Task: estimate the optB88-vdW//rev-vdW-DF2 result for the reaction 4 Al(CH3CH(CH2)CH3)3(g) + Cu(acac)2(g) → CuAl2(s) + 2 Al(CH3CH(CH2)CH3)2(acac)(g) + 4 CH3CH(CH3)CH3(g) + 4 CH3C(CH2)CH3(g) (acac: acetylacetonate) (remark: this method missed its lab check, putting depositions too far uphill).
Answer: reaction energy from total electronic energies -5.39 eV, reaction Gibbs energy at 200 °C with all gaseous species at partial pressures of 1 bar -8.95 eV, reaction Gibbs energy at 300 °C with all gaseous species at partial pressures of 1 bar -9.66 eV and reaction Gibbs energy at 400 °C with all gaseous species at partial pressures of 1 bar -10.35 eV

Q: What does r2SCAN+rVV10//rev-vdW-DF2 give for the reaction Ni(EtCp)2(g) + 5 chd(g) → Ni(s) + 2 EtCpH(g) + 5 C6H6(g) + 4 H2(g) (EtCpH: 1-ethylcyclopentadiene, chd: 1,3-cyclohexadiene) (remark: this method missed its lab check, putting depositions too far uphill)?
A: The reaction energy from total electronic energies is -1.22 eV, the reaction Gibbs energy at 200 °C with all gaseous species at partial pressures of 1 bar is -4.88 eV, the reaction Gibbs energy at 300 °C with all gaseous species at partial pressures of 1 bar is -5.46 eV and the reaction Gibbs energy at 400 °C with all gaseous species at partial pressures of 1 bar is -6.06 eV.

Task: estimate the RPBE//rev-vdW-DF2 result for the reaction 6 W(s) + (CH3)3CNH2(g) → W2N(s) + 4 WC(s) + 11/2 H2(g) (remark: not checked against measurements).
Answer: reaction energy from total electronic energies 1.54 eV, reaction Gibbs energy at 200 °C with all gaseous species at partial pressures of 1 bar -1.97 eV, reaction Gibbs energy at 300 °C with all gaseous species at partial pressures of 1 bar -2.44 eV and reaction Gibbs energy at 400 °C with all gaseous species at partial pressures of 1 bar -2.92 eV

Q: What does rev-vdW-DF2 give for the reaction Sc(Me-amd)Cp2(g) + 15/8 SiH2Cl2(g) → ScSi(s) + 5/2 CpH(g) + 7/8 SiHCl3(g) + 3/2 HCN(g) + 17/8 H2(g) + 1/4 N2(g) + 9/8 HCl(g) (Me-amd: N,N'-dimethylacetamidinate) (remark: this method missed its lab check, putting depositions too far uphill)?
A: The reaction energy from total electronic energies is 6.72 eV, the reaction Gibbs energy at 200 °C with all gaseous species at partial pressures of 1 bar is 2.57 eV, the reaction Gibbs energy at 300 °C with all gaseous species at partial pressures of 1 bar is 1.83 eV and the reaction Gibbs energy at 400 °C with all gaseous species at partial pressures of 1 bar is 1.10 eV.

Q: What does RPBE//rev-vdW-DF2 give for the reaction Ru(EtCp)2(g) + AlH3(N(CH3)3)(g) → RuAl(s) + 23/18 EtCpH(g) + 1/18 N(CH3)3(g) + 17/18 CH3NCH2(g) + 3 C2H4(g) (EtCpH: 1-ethylcyclopentadiene) (remark: this method missed its lab check, putting depositions too far uphill)?
A: The reaction energy from total electronic energies is 0.11 eV, the reaction Gibbs energy at 200 °C with all gaseous species at partial pressures of 1 bar is -2.70 eV, the reaction Gibbs energy at 300 °C with all gaseous species at partial pressures of 1 bar is -3.27 eV and the reaction Gibbs energy at 400 °C with all gaseous species at partial pressures of 1 bar is -3.83 eV.

Q: What does rev-vdW-DF2 give for the reaction 5 Ta(CH3)3Cl2(g) + 25/3 NH3(g) → Ta5N6(s) + 7/6 N2(g) + 15 CH4(g) + 10 HCl(g) (remark: this method missed its lab check, putting depositions too far uphill)?
A: The reaction energy from total electronic energies is -11.41 eV, the reaction Gibbs energy at 200 °C with all gaseous species at partial pressures of 1 bar is -18.43 eV, the reaction Gibbs energy at 300 °C with all gaseous species at partial pressures of 1 bar is -19.61 eV and the reaction Gibbs energy at 400 °C with all gaseous species at partial pressures of 1 bar is -20.77 eV.

Task: estimate the RPBE//rev-vdW-DF2 result for the net deposition reaction 5TiI4(g) + 32SiHCl3(g) = Ti5Si3(s) + 9SiCl4(g) + 20SiCl3I(g) + 16H2(g) (remark: this method missed its lab check, putting depositions too far uphill).
Answer: reaction energy from total electronic energies 7.31 eV, reaction Gibbs energy at 200 °C with all gaseous species at partial pressures of 1 bar 4.18 eV, reaction Gibbs energy at 300 °C with all gaseous species at partial pressures of 1 bar 3.66 eV and reaction Gibbs energy at 400 °C with all gaseous species at partial pressures of 1 bar 3.12 eV

Q: What does optB88-vdW//rev-vdW-DF2 give for the reaction 21/2 [AlH(CH3)2]2(g) + 9/4 [CuCl]4(g) → Cu9Al4(s) + 8 Al(CH3)3(g) + 9 Al(CH3)2Cl(g) + 21/2 H2(g) (remark: this method missed its lab check, putting depositions too far uphill)?
A: The reaction energy from total electronic energies is -6.68 eV, the reaction Gibbs energy at 200 °C with all gaseous species at partial pressures of 1 bar is -17.23 eV, the reaction Gibbs energy at 300 °C with all gaseous species at partial pressures of 1 bar is -19.25 eV and the reaction Gibbs energy at 400 °C with all gaseous species at partial pressures of 1 bar is -21.28 eV.